an In dangling bond (backed by two As and one O) with added Cl near the interface of Al2O3 on In-terminated InAs(001), 0.5 Å into the InAs from interface 2, the lower cation-terminated (001) face of InAs against Al2O3 / HISS (remark: one site in one model; a nearby site is lower; a lower state of another sort isn't counted; the site was built around H, so may be tight; a lower structure may be missing; includes a wider rearrangement of the stack; not checked against measurements) / E_pass (vs. Cl2 molecules, E_F at InAs midgap, exothermic if negative): -0.74 eV / ΔE_pass for HCl → 1/2 H2 passivation (exothermic < 0), E_F at midgap of InAs: 0.28 eV